DFT results

We ran ωB97M-V/SMD//B3LYP-D4 with 12 explicit outer waters on [Cd(C6H5O2)(H2O)4]+ (solvent: water) (octahedral, singlet, ligand bound by 1 phenolic O and 1 phenolic OH, protonated at coordinated phenolic O; ligand, in any protonation state: catecholate) and found that its total IAO charge of the explicit outer hydration shell is 0.25 e.

When aqueous-phase [Mn(C6H5O7)(H2O)3] (octahedral, quintet, ligand bound by 1 alcohol O and 2 carboxyl O, protonated at carboxyl O; ligand, in any protonation state: citrate) is calculated with ωB97M-V/SMD//B3LYP-D4 with 12 explicit outer waters, the total IAO charge of the explicit outer hydration shell is 0.19 e.

When the [Ti(NH3)(OH)(H2O)4]2+ cation in aqueous media (oct., spin mult. 2) is calculated with ωB97M-V/SMD//B3LYP-D4 with 12 explicit outer waters, the total IAO charge of the explicit outer hydration shell is 0.61 e.

When aqueous [MoO(SO4)(OH)(H2O)3] (octahedral, doublet, ligand bound by 1 sulfuryl O; ligand, in any protonation state: sulfate) is calculated with ωB97M-V/SMD//B3LYP-D4 with 12 explicit outer waters, the total IAO charge of the explicit outer hydration shell is 0.30 e.

When [Co(NO3)(OH)(H2O)4]+ (solvent: water) (octahedral, singlet, ligand bound by 1 O; ligand, in any protonation state: nitrate) is calculated with ωB97M-V/SMD//B3LYP-D4 with 12 explicit outer waters, the total IAO charge of the explicit outer hydration shell is 0.38 e.

When [Hg(C2H7NO)(OH)]+ (solvent: water) (T-shaped, singlet, ligand bound by 1 alcohol OH and 1 amine N, protonated at coordinated alcohol O; ligand, in any protonation state: ethanolamine) is calculated with ωB97M-V/SMD//B3LYP-D4 with 12 explicit outer waters, the total IAO charge of the explicit outer hydration shell is -0.02 e.

When [Pb(C3H3O4)(H2O)3]+ (solvent: water) (seesaw, singlet, ligand bound by 1 carboxyl O, protonated at carboxyl O; ligand, in any protonation state: malonate) is calculated with ωB97M-V/SMD//B3LYP-D4 with 12 explicit outer waters, the total IAO charge of the explicit outer hydration shell is 0.18 e.

When aqueous-phase [RuO3(C2H5NO2)(H2O)] (trigonal bipyramidal, triplet, ligand bound by 1 amine N, protonated at carboxyl O; ligand, in any protonation state: glycinate) is calculated with ωB97M-V/SMD//B3LYP-D4 with 12 explicit outer waters, the total IAO charge of the explicit outer hydration shell is 0.09 e.

When [Ag(C2H3O2)(OH)]⁻(aq) (linear, singlet, ligand bound by 1 carboxyl O; ligand, in any protonation state: acetate) is calculated with ωB97M-V/SMD//B3LYP-D4 with 12 explicit outer waters, the total IAO charge of the explicit outer hydration shell is -0.45 e.